compound & space group & case & method & refractive index at 589 nm including excitonic effects & observed \\
\hline
Ba3SrMg2Si4O14 & Cm & - & HSE06+BSE & 1.751 & - \\
xenon (Xe) & Fm-3m & under 4.5 GPa pressure & HSE06+BSE & 1.916 & Xe (solid, Fm-3m) at ambient pressure: refractive index = 1.49 (40 K) \\
Mg4SiGeO8 & F-43m & ε_biax = +1.5% in the (001) plane & HSE06+BSE & 1.792 & - \\
ZnTiO3 & I4/mcm & - & HSE06+BSE & 2.673 & - \\
antimony oxybromide (SbOBr) & P4/nmm & - & HSE06+BSE & 2.882 & - \\
ilmenite-type zinc metasilicate & - & ε_biax = -1% in the (10-10) plane & HSE06+BSE & 1.923 & unstrained ZnSiO3 (amorphous): refractive index = 1.65 (at 589 nm) \\
MgZnS2 & P-4m2 & +1.5% biaxial strain in (001), no Poisson relaxation & G0W0+BSE & 2.264 & - \\
AlGaO3 & R3c & - & HSE06+BSE & 1.981 & - \\
tin dioxide (SnO2) & Fd-3m & - & HSE06+BSE & 1.925 & SnO2 (P42/mnm): refractive index = 2 (at 589 nm) \\
Al5Ga3N8 & C222 & - & HSE06+BSE & 2.380 & - \\
beta-CuCNS & P6_3mc & shear strain of +1.12% between the [0001] and [11-20] directions & HSE06+BSE & 2.320 & - \\
PbAl2S4 & I422 & - & HSE06+BSE & 2.945 & - \\